transition-state theory on r2SCAN+rVV10 run on amorphous HfO2 with 6.7 OH per nm², carrying the product of Ru(tmm)(CO)3 → Ru(tmm)(CO)2* + CO, reaction Ru(tmm)(CO)2* + H2 → RuH(CO)2(tmm·H)* (and then RuC6H8O2 leaves to the gas), supercell area 1.19 nm², p_gas = 10 Pa (remark: not checked against measurements; an upper limit; one patch of a glass that a learned potential made) finished: common logarithm of the net per-site reaction rate in s⁻¹ at 150 °C, competition from other reactions ignored = -4.2, common logarithm of the net per-site reaction rate in s⁻¹ at 250 °C, competition from other reactions ignored = -2.6, common logarithm of the net per-site reaction rate in s⁻¹ at 350 °C, competition from other reactions ignored = -1.6, common logarithm of the net per-site reaction rate in s⁻¹ at 450 °C, competition from other reactions ignored = -0.8
transition-state theory on r2SCAN+rVV10 run on bare TiN(100), reaction MoCl5 → MoCl4* + Cl* at a full inhibitor layer of methanesulfonic acid (bound by MeSO3H → CH3SO3* + ½ H2; 5.6 per nm²), less one molecule per cell,, 1.78 nm² cell, gas at 10 Pa (remark: not checked against measurements; each molecule is taken to wait as the bound ion; from a constrained structure, not a true saddle; the adsorbed precursor is ionized, so this holds only at about one per cell; the product can fall back, so it assumes a further step that takes 1 s; with estimated vibrations) finished: common logarithm of the net per-site reaction rate in s⁻¹ at 250 °C, competition from other reactions ignored = 0.8, common logarithm of the net per-site reaction rate in s⁻¹ at 400 °C, competition from other reactions ignored = -1.6, common logarithm of the net per-site reaction rate in s⁻¹ at 550 °C, competition from other reactions ignored = -4.0